Calculated properties

When the neutral La vacancy (next to 3 Ag and 10 Mg) in AgPtLa$_{2}$Mg$_{4}$ in Amm2 (simulation box of 32 atoms) is calculated with r²SCAN, the mean outward shift of the defect site's first shell of neighbours is -0.065 Å and the largest shift of a host atom is 0.202 Å. When AuCuAl in Ama2 is calculated with PBEsol (remark: doubtful), the density of states within about 0.4 eV of the Fermi level is 0.259 states/eV per atom. We ran PBEsol on a (101)-oriented InAu$_{2}$Mg$_{3}$ surface in P4/mmm (t$_{film}$ = 6.3 Å) and found that its work function is 3.97 eV. When Au on the Cu site in CuRaB$_{2}$O$_{5}$ in C2 (site fraction 1/6) is calculated with HSE06, the theoretical gap between filled and empty levels is 2.300 eV, the net spin moment of the cell is 6 μB and the largest spin moment on one atom is 0.757 μB. When the (100) surface of YSc4N5 in I4/m (7.2 Å film) is calculated with r²SCAN, the surface energy is 1.72 J/m2. When a (001) film of MnNi2 (about 11 Å thick ({100} on the underlying cubic axes), with Co for the outermost Mn) is calculated with BEEF-vdW, the work function is 4.90 eV. When a (100)-oriented CdZn$_{2}$Te$_{3}$ surface in Cmc2$_{1}$ (t$_{film}$ = 19.7 Å) is calculated with HSE06, the surface energy is 0.22 J/m2. When the (100) surface of PdAu4Ag3 in I4/mmm (10.1 Å film) is calculated with r²SCAN+SOC (remark: doubtful: it includes the strain energy of another functional's geometry), the surface energy is 1.16 J/m2. When a (110)-oriented Ni$_{5}$Sc$_{4}$Sr surface in P4/mmm (t$_{film}$ = 4.5 Å) is calculated with HSE12, the density of states within about 0.2 eV of the Fermi level is 0.489 states/eV per atom. When Ag$_{4}$HfMg$_{5}$ in P4/mmm is calculated with AM05, the density of states within about 0.4 eV of the Fermi level is 0.452 states/eV per atom. When ZrSHCl in R3m is calculated with mBEEF (remark: doubtful: it includes the strain energy of another functional's geometry), the formation energy is -1.44 eV/atom. We ran PBEsol+DMFT on MoTaN in P4/nmm and found that its largest lasting moment of a d shell in the paramagnet is 0.000 μB and its largest instantaneous moment of a d shell is 1.709 μB.